Simulation summary

Q: What does r2SCAN meta-GGA give for Fe6AlSn (space group P4/mmm)?
A: The plasma frequency is 5.74 eV, the rms Fermi velocity is 5.78 ×10⁵ m/s, the resistivity times mean free path is 10.9 ×10⁻¹⁶ Ω m², the lowest plasma frequency is 5.49 eV, the highest plasma frequency is 5.86 eV and the resistivity times mean free path along best axis is 9.88 ×10⁻¹⁶ Ω m².

Q: What does r2SCAN meta-GGA give for cubic FeBe<sub>5</sub> (space group F-43m)?
A: The plasma frequency is 2.34 eV, the rms Fermi velocity is 2.41 ×10⁵ m/s and the resistivity times mean free path is 23.1 ×10⁻¹⁶ Ω m².

Q: What does r2SCAN meta-GGA give for triclinic Mn<sub>3</sub>Fe<sub>9</sub>C<sub>4</sub> (space group P1)?
A: The plasma frequency is 2.42 eV, the rms Fermi velocity is 2.46 ×10⁵ m/s, the resistivity times mean free path is 23.6 ×10⁻¹⁶ Ω m², the lowest plasma frequency is 2.32 eV, the highest plasma frequency is 2.48 eV and the resistivity times mean free path along best axis is 20.7 ×10⁻¹⁶ Ω m².

Q: What does r2SCAN meta-GGA give for tetragonal Rh<sub>2</sub>Pt<sub>9</sub>Au (space group P4/mmm)?
A: The plasma frequency is 6.07 eV, the rms Fermi velocity is 4.32 ×10⁵ m/s, the resistivity times mean free path is 6.98 ×10⁻¹⁶ Ω m², the lowest plasma frequency is 5.64 eV, the highest plasma frequency is 6.27 eV and the resistivity times mean free path along best axis is 6.58 ×10⁻¹⁶ Ω m².

Task: estimate the r2SCAN meta-GGA result for monoclinic KPdSn (space group C2/m).
Answer: plasma frequency 2.98 eV, rms Fermi velocity 6.60 ×10⁵ m/s, resistivity times mean free path 37.5 ×10⁻¹⁶ Ω m², lowest plasma frequency 0.32 eV, highest plasma frequency 3.83 eV and resistivity times mean free path along best axis 22.4 ×10⁻¹⁶ Ω m²

Q: What does r2SCAN+rVV10 give for orthorhombic RbAg<sub>4</sub>Cl<sub>7</sub> (space group Immm)?
A: The plasma frequency is 2.65 eV, the rms Fermi velocity is 4.19 ×10⁵ m/s, the resistivity times mean free path is 29.9 ×10⁻¹⁶ Ω m², the lowest plasma frequency is 0.22 eV, the highest plasma frequency is 3.27 eV and the resistivity times mean free path along best axis is 19.9 ×10⁻¹⁶ Ω m².

Q: What does r2SCAN meta-GGA give for eta-carbide-type Zr<sub>3</sub>Zn<sub>3</sub>O?
A: The plasma frequency is 1.59 eV, the rms Fermi velocity is 1.58 ×10⁵ m/s, the resistivity times mean free path is 34.8 ×10⁻¹⁶ Ω m² and the spin polarisation of current is 8 %.

Q: What does r2SCAN meta-GGA give for triclinic La<sub>3</sub>PtCu (space group P-1)?
A: The plasma frequency is 2.09 eV, the rms Fermi velocity is 2.57 ×10⁵ m/s, the resistivity times mean free path is 31.0 ×10⁻¹⁶ Ω m², the lowest plasma frequency is 1.68 eV, the highest plasma frequency is 2.38 eV and the resistivity times mean free path along best axis is 24.9 ×10⁻¹⁶ Ω m².

Q: What does r2SCAN meta-GGA give for Hf7Sb2As2 (space group Imm2)?
A: The plasma frequency is 2.91 eV, the rms Fermi velocity is 3.23 ×10⁵ m/s, the resistivity times mean free path is 20.0 ×10⁻¹⁶ Ω m², the lowest plasma frequency is 2.39 eV, the highest plasma frequency is 3.50 eV and the resistivity times mean free path along best axis is 14.2 ×10⁻¹⁶ Ω m².

Task: estimate the r2SCAN meta-GGA result for monoclinic Ti<sub>2</sub>Pt<sub>3</sub>Zn (space group C2/m).
Answer: plasma frequency 2.41 eV, rms Fermi velocity 2.92 ×10⁵ m/s, resistivity times mean free path 27.5 ×10⁻¹⁶ Ω m², lowest plasma frequency 2.11 eV, highest plasma frequency 2.81 eV and resistivity times mean free path along best axis 18.5 ×10⁻¹⁶ Ω m²

Q: What does r2SCAN meta-GGA give for orthorhombic SrAu<sub>5</sub>Al<sub>3</sub> (space group Cmcm)?
A: The plasma frequency is 4.28 eV, the rms Fermi velocity is 6.32 ×10⁵ m/s, the resistivity times mean free path is 17.8 ×10⁻¹⁶ Ω m², the lowest plasma frequency is 3.77 eV, the highest plasma frequency is 5.05 eV and the resistivity times mean free path along best axis is 13.2 ×10⁻¹⁶ Ω m².

Task: estimate the r2SCAN meta-GGA result for YAg2Ga2 (space group P4/nmm).
Answer: plasma frequency 5.55 eV, rms Fermi velocity 7.13 ×10⁵ m/s, resistivity times mean free path 12.0 ×10⁻¹⁶ Ω m², lowest plasma frequency 4.92 eV, highest plasma frequency 5.83 eV and resistivity times mean free path along best axis 10.6 ×10⁻¹⁶ Ω m²

Q: What does r2SCAN meta-GGA give for monoclinic LaRhGa<sub>11</sub> (space group C2/m)?
A: The plasma frequency is 5.05 eV, the rms Fermi velocity is 7.18 ×10⁵ m/s, the resistivity times mean free path is 15.1 ×10⁻¹⁶ Ω m², the lowest plasma frequency is 3.94 eV, the highest plasma frequency is 5.88 eV and the resistivity times mean free path along best axis is 11.7 ×10⁻¹⁶ Ω m².

Task: estimate the r2SCAN meta-GGA result for tetragonal Y<sub>2</sub>IrCu<sub>3</sub>Ge<sub>4</sub> (space group P-4m2).
Answer: plasma frequency 4.46 eV, rms Fermi velocity 6.30 ×10⁵ m/s, resistivity times mean free path 16.6 ×10⁻¹⁶ Ω m², lowest plasma frequency 4.07 eV, highest plasma frequency 4.65 eV and resistivity times mean free path along best axis 15.4 ×10⁻¹⁶ Ω m²

Q: What does r2SCAN meta-GGA give for monoclinic Ni<sub>2</sub>Pt<sub>6</sub>Ga (space group C2/m)?
A: The plasma frequency is 3.76 eV, the rms Fermi velocity is 3.56 ×10⁵ m/s, the resistivity times mean free path is 14.4 ×10⁻¹⁶ Ω m², the lowest plasma frequency is 3.50 eV, the highest plasma frequency is 4.01 eV and the resistivity times mean free path along best axis is 13.2 ×10⁻¹⁶ Ω m².

Q: What does r2SCAN meta-GGA give for Y5Ni6 (space group Cmmm)?
A: The plasma frequency is 3.26 eV, the rms Fermi velocity is 3.36 ×10⁵ m/s, the resistivity times mean free path is 17.0 ×10⁻¹⁶ Ω m², the lowest plasma frequency is 1.99 eV, the highest plasma frequency is 3.86 eV and the resistivity times mean free path along best axis is 12.8 ×10⁻¹⁶ Ω m².

Q: What does r2SCAN meta-GGA give for Y2PO (space group Pmmn)?
A: The plasma frequency is 2.35 eV, the rms Fermi velocity is 3.81 ×10⁵ m/s, the resistivity times mean free path is 35.4 ×10⁻¹⁶ Ω m², the lowest plasma frequency is 0.25 eV, the highest plasma frequency is 3.43 eV and the resistivity times mean free path along best axis is 16.2 ×10⁻¹⁶ Ω m².

Q: What does r2SCAN meta-GGA give for cubic Ba<sub>2</sub>InHfO<sub>6</sub> (space group Fm-3m)?
A: The plasma frequency is 2.08 eV, the rms Fermi velocity is 2.10 ×10⁵ m/s, the resistivity times mean free path is 25.3 ×10⁻¹⁶ Ω m² and the spin polarisation of current is -100 %.

Q: What does r2SCAN meta-GGA give for monoclinic Y<sub>3</sub>ZnGa<sub>3</sub> (space group C2/m)?
A: The plasma frequency is 2.48 eV, the rms Fermi velocity is 3.55 ×10⁵ m/s, the resistivity times mean free path is 30.3 ×10⁻¹⁶ Ω m², the lowest plasma frequency is 2.13 eV, the highest plasma frequency is 2.80 eV and the resistivity times mean free path along best axis is 24.4 ×10⁻¹⁶ Ω m².

Task: estimate the r2SCAN meta-GGA result for tetragonal Ba<sub>5</sub>Pt<sub>2</sub>Ge (space group I4/mcm).
Answer: plasma frequency 1.64 eV, rms Fermi velocity 2.25 ×10⁵ m/s, resistivity times mean free path 45.3 ×10⁻¹⁶ Ω m², lowest plasma frequency 1.22 eV, highest plasma frequency 1.81 eV and resistivity times mean free path along best axis 37.1 ×10⁻¹⁶ Ω m²

Task: estimate the r2SCAN meta-GGA result for tetragonal La<sub>5</sub>Sc<sub>4</sub>Si<sub>4</sub> (space group I4/m).
Answer: plasma frequency 0.97 eV, rms Fermi velocity 1.40 ×10⁵ m/s, resistivity times mean free path 77.0 ×10⁻¹⁶ Ω m², lowest plasma frequency 0.85 eV, highest plasma frequency 1.18 eV and resistivity times mean free path along best axis 54.4 ×10⁻¹⁶ Ω m²

Q: What does r2SCAN meta-GGA give for hexagonal Ta<sub>2</sub>CAs (space group P6<sub>3</sub>/mmc)?
A: The plasma frequency is 5.52 eV, the rms Fermi velocity is 7.74 ×10⁵ m/s, the resistivity times mean free path is 12.8 ×10⁻¹⁶ Ω m², the lowest plasma frequency is 5.23 eV, the highest plasma frequency is 6.07 eV and the resistivity times mean free path along best axis is 11.1 ×10⁻¹⁶ Ω m².

Task: estimate the r2SCAN meta-GGA result for rhombohedral NbMn<sub>3</sub> (space group R-3m).
Answer: plasma frequency 1.22 eV, rms Fermi velocity 1.09 ×10⁵ m/s, resistivity times mean free path 39.4 ×10⁻¹⁶ Ω m², lowest plasma frequency 1.11 eV, highest plasma frequency 1.27 eV and resistivity times mean free path along best axis 37.5 ×10⁻¹⁶ Ω m²

Task: estimate the r2SCAN meta-GGA result for ScNiPdIn (space group F-43m).
Answer: plasma frequency 5.65 eV, rms Fermi velocity 6.13 ×10⁵ m/s and resistivity times mean free path 9.57 ×10⁻¹⁶ Ω m²

Task: estimate the r2SCAN meta-GGA result for rhombohedral Ce<sub>2</sub>Ir<sub>3</sub>Cu (space group R-3m).
Answer: plasma frequency 2.40 eV, rms Fermi velocity 1.91 ×10⁵ m/s, resistivity times mean free path 18.4 ×10⁻¹⁶ Ω m², lowest plasma frequency 2.37 eV, highest plasma frequency 2.41 eV and resistivity times mean free path along best axis 18.1 ×10⁻¹⁶ Ω m²

Q: What does r2SCAN+rVV10 give for orthorhombic BaCaCuTe<sub>3</sub> (space group Cmcm)?
A: The plasma frequency is 1.92 eV, the rms Fermi velocity is 2.87 ×10⁵ m/s, the resistivity times mean free path is 39.8 ×10⁻¹⁶ Ω m², the lowest plasma frequency is 1.19 eV, the highest plasma frequency is 2.58 eV and the resistivity times mean free path along best axis is 23.0 ×10⁻¹⁶ Ω m².

Q: What does r2SCAN meta-GGA give for Zr3Al3N (space group Fd-3m)?
A: The plasma frequency is 2.42 eV, the rms Fermi velocity is 2.79 ×10⁵ m/s and the resistivity times mean free path is 25.6 ×10⁻¹⁶ Ω m².

Task: estimate the r2SCAN meta-GGA result for tetragonal Sr<sub>2</sub>Mg<sub>4</sub>Zn<sub>3</sub>Al (space group P-4m2).
Answer: plasma frequency 5.36 eV, rms Fermi velocity 6.99 ×10⁵ m/s, resistivity times mean free path 12.6 ×10⁻¹⁶ Ω m², lowest plasma frequency 4.36 eV, highest plasma frequency 5.80 eV and resistivity times mean free path along best axis 10.6 ×10⁻¹⁶ Ω m²

Q: What does r2SCAN meta-GGA give for orthorhombic Ca<sub>3</sub>Rh<sub>2</sub>Zn<sub>3</sub> (space group Cmcm)?
A: The plasma frequency is 3.27 eV, the rms Fermi velocity is 4.39 ×10⁵ m/s, the resistivity times mean free path is 22.7 ×10⁻¹⁶ Ω m², the lowest plasma frequency is 2.49 eV, the highest plasma frequency is 4.03 eV and the resistivity times mean free path along best axis is 17.3 ×10⁻¹⁶ Ω m².

Q: What does r2SCAN meta-GGA give for tetragonal Ni<sub>12</sub>Sn<sub>3</sub>As (space group P4/mmm)?
A: The plasma frequency is 2.07 eV, the rms Fermi velocity is 2.53 ×10⁵ m/s, the resistivity times mean free path is 31.9 ×10⁻¹⁶ Ω m², the lowest plasma frequency is 1.63 eV, the highest plasma frequency is 2.26 eV and the resistivity times mean free path along best axis is 26.4 ×10⁻¹⁶ Ω m².

Task: estimate the r2SCAN meta-GGA result for orthorhombic Ba<sub>3</sub>Ag<sub>3</sub>Zn<sub>8</sub> (space group Immm).
Answer: plasma frequency 3.67 eV, rms Fermi velocity 4.89 ×10⁵ m/s, resistivity times mean free path 20.1 ×10⁻¹⁶ Ω m², lowest plasma frequency 2.59 eV, highest plasma frequency 4.46 eV and resistivity times mean free path along best axis 15.1 ×10⁻¹⁶ Ω m²

Q: What does r2SCAN meta-GGA give for orthorhombic Ti<sub>4</sub>C<sub>2</sub>Se (space group Cmcm)?
A: The plasma frequency is 2.75 eV, the rms Fermi velocity is 2.45 ×10⁵ m/s, the resistivity times mean free path is 17.3 ×10⁻¹⁶ Ω m², the lowest plasma frequency is 2.27 eV, the highest plasma frequency is 3.34 eV and the resistivity times mean free path along best axis is 11.6 ×10⁻¹⁶ Ω m².